Relaxed structures from a DFT study of Ir on Si's site at the 90° Shockley partial in Si (Fd-3m)

They can include metastable forms and reference structures, such as a clean host or a free molecule. Learned potentials proposed many of the starting structures, and made any amorphous part.

The defect in the dipole's cell (IrSi575), relaxed in r2SCAN:
576
Lattice="18.8602 -18.9094 0.0129 21.0645 18.9094 -0.0214 0 0 15.3992" pbc="T T T"
Si 19.634 -16.151 0.032
Si 21.825 -15.353 0.027
Si 15.062 -12.998 0.027
Si 21.732 -12.996 0.017
Si 17.286 -12.205 0.024
Si 23.918 -12.17 0.011
Si 10.55 -9.872 0.025
Si 17.26 -9.837 0.017
Si 23.89 -9.83 0.003
Si 12.785 -9.054 0.005
Si 19.486 -9.052 0.011
Si 19.522 -6.689 0.009
Si 8.258 -5.888 0.017
Si 15.07 -5.894 0.006
Si 21.751 -5.9 0.002
Si 34.738 -3.561 0.041
Si 8.182 -3.514 0.005
Si 15.171 -3.527 0.004
Si 21.864 -3.539 0.001
Si 3.673 -2.762 0.03
Si 17.446 -2.752 0.001
Si 17.752 -0.402 0.01
Si 33.99 2.718 0.049
Si 7.34 2.788 0.005
Si 20.274 2.75 0.003
Si 13.748 2.896 0.013
Si 22.528 3.537 0.006
Si 36.209 3.544 0.019
Si 15.957 3.61 0.003
Si 29.393 5.759 0.047
Si 16.017 5.947 0.004
Si 22.628 5.898 0.004
Si 31.615 6.635 0.018
Si 18.227 6.717 0.001
Si 24.876 6.665 0.012
Si 24.898 9.035 0.008
Si 18.243 9.066 0.005
Si 13.844 9.833 0.009
Si 27.134 9.815 0.022
Si 20.454 9.852 0.001
Si 13.811 12.167 0.03
Si 20.413 12.21 0.003
Si 27.104 12.194 0.009
Si 15.987 12.996 0.01
Si 22.626 12.992 0.003
Si 22.525 15.353 0.006
Si 18.057 16.153 0.015
Si 3.339 -0.402 0.094
Si 36.55 -0.405 0.063
Si 34.262 0.347 0.124
Si 1.072 0.395 0.052
Si 7.628 0.425 0.079
Si 29.41 3.333 0.116
Si 30.628 -0.628 0.204
Si 13.352 0.614 0.261
Si 11.138 0.615 1.256
Si 11.719 -3.426 1.809
Si 10.581 2.867 1.759
Si 18.42 -12.986 1.946
Si 25.023 -12.961 1.922
Si 20.629 -12.197 1.94
Si 13.896 -9.859 1.937
Si 20.599 -9.838 1.933
Si 27.184 -9.82 1.899
Si 16.134 -9.058 1.943
Si 29.401 -9.092 1.916
Si 22.808 -9.038 1.93
Si 29.389 -6.772 1.917
Si 16.169 -6.682 1.942
Si 22.844 -6.685 1.925
Si 9.435 -6.643 1.936
Si 18.416 -5.903 1.934
Si 25.062 -5.9 1.911
Si 11.686 -5.826 1.873
Si 18.526 -3.538 1.935
Si 25.172 -3.545 1.907
Si 27.39 -2.753 1.923
Si 14.058 -2.7 1.907
Si 20.779 -2.748 1.921
Si 21.075 -0.397 1.907
Si 28.017 -0.438 1.921
Si 23.358 0.38 1.854
Si 37.681 0.407 1.942
Si 23.652 2.731 1.913
Si 4.073 2.758 1.941
Si 16.973 2.759 1.931
Si 19.201 3.549 1.928
Si 25.956 3.462 1.912
Si 6.227 3.605 1.908
Si 12.715 3.732 1.917
Si 26.008 5.843 1.92
Si 32.728 5.802 1.941
Si 19.301 5.906 1.925
Si 12.736 6.04 1.924
Si 14.949 6.75 1.927
Si 21.528 6.695 1.926
Si 8.342 6.767 1.859
Si 28.276 9.005 1.941
Si 14.947 9.08 1.934
Si 21.556 9.057 1.927
Si 23.784 9.839 1.928
Si 17.145 9.864 1.926
Si 17.098 12.213 1.927
Si 23.753 12.206 1.93
Si 19.297 12.999 1.926
Si 25.978 13.001 1.932
Si 19.187 15.351 1.925
Si 21.381 16.145 1.925
Si 21.057 18.504 1.939
Si 16.312 -16.139 1.96
Si 18.519 -15.345 1.956
Si 13.899 -12.251 1.952
Si 9.433 -9.048 1.951
Si 31.569 -5.97 1.971
Si 31.518 -3.636 1.992
Si 4.829 -3.54 1.957
Si 7.053 -2.71 1.962
Si 33.636 -2.719 1.955
Si 14.534 -0.372 2.007
Si 32.942 -0.419 2.004
Si 4.472 0.41 2.012
Si 16.753 0.403 1.956
Si 30.509 2.323 2.049
Si 32.726 3.395 1.956
Si 28.273 6.597 1.963
Si 6.786 -0.343 2.113
Ir 30.42 -0.019 2.353
Si 11.235 -0.342 3.465
Si 26.648 0.324 3.704
Si 9.471 3.683 3.695
Si 26.096 -9.055 3.83
Si 26.107 -6.723 3.838
Si 12.792 -6.633 3.829
Si 28.322 -6.002 3.839
Si 21.752 -5.899 3.847
Si 28.346 -3.688 3.832
Si 21.868 -3.542 3.839
Si 24.099 -2.755 3.826
Si 10.658 -2.65 3.756
Si 24.39 -0.409 3.785
Si 36.591 -0.399 3.842
Si 34.31 0.38 3.782
Si 13.689 2.784 3.823
Si 20.286 2.75 3.847
Si 22.541 3.534 3.833
Si 15.994 5.912 3.849
Si 22.639 5.899 3.842
Si 9.451 6.008 3.76
Si 18.209 6.696 3.847
Si 24.889 6.669 3.837
Si 11.644 6.777 3.845
Si 18.233 9.05 3.845
Si 24.916 9.048 3.845
Si 11.637 9.098 3.846
Si 20.405 12.2 3.849
Si 15.998 13.003 3.848
Si 22.507 15.343 3.849
Si 18.082 16.158 3.845
Si 19.642 -16.144 3.881
Si 21.832 -15.343 3.877
Si 15.07 -12.999 3.872
Si 21.734 -12.989 3.866
Si 17.292 -12.205 3.87
Si 23.928 -12.19 3.857
Si 10.549 -9.877 3.872
Si 17.266 -9.841 3.863
Si 23.896 -9.843 3.851
Si 19.491 -9.054 3.858
Si 12.776 -9.033 3.854
Si 19.527 -6.693 3.853
Si 15.054 -5.869 3.864
Si 8.321 -5.808 3.869
Si 34.763 -3.553 3.853
Si 15.13 -3.491 3.868
Si 8.308 -3.392 3.859
Si 3.648 -2.769 3.872
Si 17.425 -2.74 3.86
Si 30.442 -2.705 3.884
Si 3.322 -0.408 3.881
Si 17.734 -0.391 3.914
Si 1.086 0.403 3.863
Si 13.434 0.426 3.899
Si 20.008 0.397 3.858
Si 27.045 2.659 3.862
Si 33.998 2.735 3.856
Si 7.296 2.891 3.859
Si 29.4 3.303 3.919
Si 36.219 3.547 3.861
Si 15.906 3.558 3.85
Si 29.387 5.743 3.895
Si 31.61 6.628 3.865
Si 20.444 9.841 3.85
Si 27.157 9.845 3.854
Si 13.847 9.85 3.858
Si 13.818 12.183 3.871
Si 27.147 12.241 3.851
Si 22.616 12.984 3.851
Si 7.7 0.601 4.128
Si 29.908 -0.405 4.623
Si 9.905 0.605 5.127
Si 27.703 -0.584 5.564
Si 10.448 2.85 5.627
Si 11.709 -3.435 5.742
Si 27.313 -2.873 5.748
Si 23.344 0.396 5.726
Si 12.662 3.584 5.75
Si 8.359 6.753 5.709
Si 16.304 -16.146 5.81
Si 18.512 -15.353 5.808
Si 18.414 -12.992 5.799
Si 25.024 -12.942 5.795
Si 13.94 -12.204 5.796
Si 20.624 -12.205 5.792
Si 13.915 -9.828 5.778
Si 20.589 -9.847 5.786
Si 27.198 -9.82 5.75
Si 9.429 -9.053 5.795
Si 22.798 -9.055 5.775
Si 29.404 -9.05 5.779
Si 16.15 -9.045 5.785
Si 9.432 -6.65 5.791
Si 16.182 -6.677 5.778
Si 22.822 -6.707 5.774
Si 29.401 -6.725 5.781
Si 18.427 -5.901 5.776
Si 25.032 -5.933 5.762
Si 31.584 -5.916 5.792
Si 11.679 -5.833 5.767
Si 4.812 -3.556 5.787
Si 25.105 -3.597 5.763
Si 31.552 -3.568 5.79
Si 18.54 -3.541 5.771
Si 33.71 -2.761 5.793
Si 7.023 -2.711 5.776
Si 14.018 -2.695 5.816
Si 20.792 -2.746 5.763
Si 21.094 -0.397 5.767
Si 33.448 -0.399 5.788
Si 4.311 0.405 5.833
Si 16.598 0.409 5.838
Si 37.71 0.405 5.76
Si 23.624 2.747 5.765
Si 4.078 2.772 5.79
Si 16.962 2.752 5.776
Si 19.198 3.541 5.767
Si 25.904 3.506 5.753
Si 32.862 3.51 5.811
Si 6.237 3.63 5.803
Si 12.705 5.93 5.753
Si 19.3 5.903 5.77
Si 25.988 5.874 5.77
Si 32.784 5.882 5.791
Si 28.249 6.626 5.785
Si 14.915 6.707 5.77
Si 21.53 6.686 5.767
Si 21.557 9.049 5.771
Si 28.266 9.022 5.78
Si 14.931 9.051 5.775
Si 17.138 9.836 5.766
Si 23.784 9.827 5.771
Si 17.104 12.184 5.758
Si 23.748 12.195 5.771
Si 19.298 12.992 5.773
Si 25.971 12.987 5.773
Si 19.196 15.35 5.769
Si 21.392 16.146 5.776
Si 21.106 18.512 5.776
Si 6.522 -0.376 5.889
Si 14.273 -0.333 5.943
Si 30.645 2.662 5.903
Si 31.275 0.371 6.293
Si 9.809 -0.375 7.315
Si 26.729 0.342 7.533
Si 10.405 -2.683 7.6
Si 24.43 -0.403 7.632
Si 9.465 3.674 7.586
Si 9.442 5.998 7.635
Si 19.642 -16.148 7.734
Si 21.831 -15.348 7.728
Si 15.072 -12.992 7.727
Si 21.738 -12.989 7.717
Si 17.293 -12.2 7.725
Si 23.924 -12.161 7.711
Si 10.548 -9.865 7.724
Si 17.262 -9.834 7.716
Si 23.9 -9.817 7.703
Si 12.784 -9.051 7.704
Si 19.487 -9.05 7.71
Si 26.108 -9.035 7.675
Si 12.814 -6.665 7.678
Si 19.519 -6.688 7.707
Si 26.129 -6.694 7.686
Si 8.256 -5.887 7.715
Si 15.07 -5.893 7.705
Si 21.746 -5.899 7.698
Si 28.341 -5.923 7.702
Si 28.391 -3.577 7.705
Si 34.8 -3.624 7.69
Si 8.18 -3.513 7.704
Si 15.172 -3.526 7.701
Si 21.854 -3.538 7.697
Si 3.674 -2.764 7.728
Si 17.447 -2.752 7.696
Si 24.086 -2.749 7.681
Si 17.755 -0.402 7.703
Si 36.726 -0.404 7.712
Si 19.999 0.4 7.677
Si 34.518 0.374 7.696
Si 27.023 2.696 7.666
Si 34.019 2.711 7.741
Si 7.339 2.788 7.704
Si 20.272 2.752 7.697
Si 13.751 2.894 7.71
Si 29.334 3.435 7.739
Si 22.525 3.539 7.691
Si 15.96 3.608 7.697
Si 36.228 3.553 7.726
Si 29.361 5.827 7.72
Si 16.019 5.945 7.694
Si 22.626 5.899 7.698
Si 31.608 6.644 7.71
Si 11.648 6.742 7.672
Si 18.23 6.717 7.695
Si 24.873 6.667 7.698
Si 24.896 9.037 7.702
Si 11.643 9.065 7.673
Si 18.245 9.067 7.695
Si 20.457 9.848 7.697
Si 27.133 9.815 7.707
Si 13.842 9.85 7.692
Si 13.812 12.191 7.704
Si 20.417 12.206 7.698
Si 27.102 12.194 7.702
Si 16.016 12.952 7.685
Si 22.629 12.99 7.7
Si 22.526 15.35 7.701
Si 18.1 16.14 7.7
Si 30.602 -2.826 7.802
Si 3.347 -0.403 7.796
Si 1.087 0.398 7.758
Si 7.622 0.424 7.781
Si 13.356 0.612 7.96
Si 31.166 -0.612 8.426
Si 11.14 0.614 8.953
Si 11.721 -3.423 9.508
Si 33.341 -0.607 9.458
Si 10.582 2.865 9.457
Si 18.422 -12.987 9.647
Si 25.022 -12.963 9.622
Si 13.895 -12.254 9.649
Si 20.629 -12.198 9.64
Si 13.891 -9.861 9.636
Si 20.596 -9.841 9.632
Si 27.184 -9.824 9.596
Si 16.131 -9.061 9.642
Si 29.403 -9.101 9.609
Si 9.431 -9.04 9.649
Si 22.804 -9.042 9.628
Si 29.397 -6.784 9.607
Si 16.166 -6.684 9.641
Si 22.831 -6.691 9.622
Si 9.434 -6.636 9.636
Si 18.412 -5.905 9.633
Si 25.045 -5.91 9.609
Si 11.687 -5.822 9.573
Si 25.133 -3.557 9.608
Si 18.519 -3.539 9.634
Si 33.75 -2.902 9.641
Si 27.347 -2.787 9.626
Si 14.061 -2.698 9.607
Si 20.768 -2.748 9.619
Si 21.047 -0.395 9.61
Si 27.572 -0.427 9.556
Si 23.312 0.394 9.561
Si 23.624 2.743 9.614
Si 4.072 2.757 9.644
Si 16.977 2.761 9.63
Si 32.731 3.385 9.649
Si 19.205 3.55 9.628
Si 25.916 3.492 9.613
Si 6.226 3.603 9.609
Si 12.717 3.729 9.614
Si 32.719 5.801 9.634
Si 19.302 5.909 9.626
Si 25.991 5.868 9.622
Si 12.738 6.036 9.619
Si 14.952 6.744 9.615
Si 21.531 6.693 9.626
Si 8.341 6.763 9.556
Si 28.266 9.03 9.639
Si 14.952 9.073 9.614
Si 21.556 9.056 9.628
Si 23.784 9.836 9.63
Si 17.152 9.852 9.623
Si 17.112 12.195 9.625
Si 23.75 12.204 9.632
Si 19.306 12.99 9.626
Si 25.977 12.996 9.633
Si 19.202 15.341 9.626
Si 21.391 16.141 9.628
Si 16.324 -16.143 9.663
Si 18.526 -15.345 9.659
Si 31.592 -6.025 9.683
Si 31.578 -3.706 9.712
Si 4.825 -3.544 9.659
Si 7.05 -2.711 9.664
Si 14.542 -0.37 9.707
Si 4.462 0.407 9.724
Si 16.764 0.404 9.655
Si 37.712 0.406 9.66
Si 30.375 2.656 9.724
Si 28.25 6.636 9.655
Si 21.079 18.502 9.653
Si 6.78 -0.345 9.818
Si 29.753 0.357 9.959
Si 11.238 -0.342 11.163
Si 9.47 3.677 11.393
Si 23.884 -9.857 11.549
Si 26.084 -9.078 11.527
Si 26.083 -6.751 11.532
Si 12.793 -6.63 11.528
Si 28.298 -6.055 11.525
Si 21.742 -5.904 11.546
Si 28.314 -3.751 11.525
Si 21.846 -3.547 11.54
Si 24.07 -2.758 11.528
Si 10.659 -2.649 11.456
Si 24.298 -0.402 11.518
Si 36.564 -0.413 11.531
Si 34.265 0.339 11.462
Si 26.515 0.367 11.475
Si 13.691 2.785 11.523
Si 22.539 3.535 11.55
Si 15.908 3.56 11.549
Si 15.995 5.914 11.547
Si 9.45 6.001 11.458
Si 11.644 6.766 11.541
Si 11.638 9.083 11.54
Si 19.639 -16.15 11.587
Si 21.828 -15.349 11.579
Si 15.062 -13.009 11.569
Si 21.729 -12.997 11.566
Si 17.285 -12.213 11.569
Si 23.922 -12.2 11.556
Si 10.547 -9.869 11.57
Si 17.26 -9.847 11.562
Si 19.485 -9.06 11.557
Si 12.776 -9.029 11.553
Si 19.519 -6.698 11.552
Si 15.055 -5.867 11.565
Si 8.32 -5.808 11.571
Si 34.81 -3.612 11.592
Si 15.131 -3.49 11.569
Si 8.307 -3.392 11.56
Si 30.453 -2.899 11.625
Si 3.644 -2.772 11.578
Si 17.425 -2.738 11.563
Si 3.309 -0.412 11.598
Si 17.737 -0.388 11.622
Si 1.065 0.395 11.595
Si 13.438 0.427 11.598
Si 20.013 0.398 11.578
Si 26.987 2.698 11.572
Si 33.983 2.707 11.552
Si 20.284 2.752 11.554
Si 7.296 2.887 11.559
Si 36.207 3.534 11.554
Si 29.353 5.833 11.61
Si 22.637 5.901 11.551
Si 31.608 6.637 11.564
Si 18.21 6.698 11.551
Si 24.887 6.672 11.554
Si 18.231 9.052 11.554
Si 24.913 9.051 11.553
Si 13.86 9.799 11.552
Si 20.444 9.841 11.554
Si 27.155 9.845 11.567
Si 13.846 12.115 11.566
Si 20.402 12.199 11.558
Si 27.146 12.241 11.557
Si 16.016 12.956 11.563
Si 22.613 12.983 11.556
Si 22.503 15.342 11.559
Si 18.1 16.147 11.552
Si 29.314 3.445 11.66
Si 7.701 0.597 11.829
Si 29.856 -0.658 12.083
Si 9.908 0.604 12.826
Si 27.705 -0.63 13.213
Si 10.448 2.849 13.327
Si 27.188 -9.839 13.447
Si 11.71 -3.435 13.442
Si 27.285 -2.914 13.429
Si 12.662 3.584 13.45
Si 8.355 6.739 13.407
Si 16.284 -16.156 13.51
Si 18.497 -15.363 13.506
Si 18.405 -13.002 13.498
Si 25.019 -12.951 13.494
Si 13.937 -12.205 13.493
Si 20.615 -12.213 13.492
Si 20.582 -9.855 13.485
Si 13.914 -9.829 13.477
Si 9.43 -9.053 13.499
Si 22.79 -9.065 13.474
Si 29.396 -9.081 13.474
Si 16.149 -9.046 13.485
Si 29.388 -6.763 13.47
Si 9.433 -6.651 13.492
Si 16.182 -6.678 13.479
Si 22.81 -6.717 13.471
Si 25.019 -5.95 13.457
Si 31.599 -6.043 13.488
Si 18.427 -5.902 13.478
Si 11.68 -5.833 13.467
Si 31.571 -3.733 13.475
Si 4.813 -3.558 13.49
Si 25.077 -3.614 13.455
Si 18.539 -3.542 13.476
Si 33.678 -2.796 13.486
Si 7.023 -2.713 13.477
Si 14.019 -2.693 13.517
Si 20.79 -2.747 13.473
Si 21.098 -0.398 13.496
Si 33.388 -0.435 13.49
Si 4.313 0.402 13.537
Si 16.597 0.412 13.543
Si 23.352 0.394 13.493
Si 37.604 0.384 13.502
Si 23.626 2.746 13.485
Si 4.076 2.767 13.491
Si 16.96 2.756 13.479
Si 19.197 3.542 13.474
Si 25.906 3.502 13.501
Si 32.853 3.512 13.502
Si 6.235 3.623 13.502
Si 12.704 5.93 13.455
Si 19.299 5.903 13.475
Si 25.989 5.872 13.49
Si 32.781 5.883 13.487
Si 28.249 6.63 13.535
Si 14.917 6.698 13.475
Si 21.529 6.687 13.475
Si 14.934 9.038 13.486
Si 21.555 9.049 13.476
Si 28.266 9.025 13.501
Si 17.136 9.837 13.483
Si 23.783 9.828 13.478
Si 17.098 12.187 13.495
Si 23.747 12.195 13.476
Si 19.291 12.997 13.483
Si 25.97 12.986 13.478
Si 19.187 15.357 13.492
Si 21.381 16.147 13.489
Si 21.039 18.507 13.499
Si 6.523 -0.378 13.591
Si 14.273 -0.332 13.645
Si 31.184 0.398 13.614
Si 30.616 2.71 13.555
Si 9.813 -0.375 15.013
Si 10.406 -2.684 15.3
Si 26.916 0.275 15.323
Si 9.466 3.674 15.286
Si 9.441 5.997 15.337
Si 26.096 -9.056 15.373
Si 12.814 -6.668 15.379
Si 26.107 -6.722 15.382
Si 28.318 -5.98 15.392
Si 28.328 -3.653 15.39
Si 30.539 -2.943 15.385
Si 24.101 -2.751 15.388
Si 24.54 -0.42 15.357
Si 19.995 0.399 15.392
Si 27.086 2.649 15.375
Si 11.646 6.742 15.375
Si 11.639 9.065 15.379
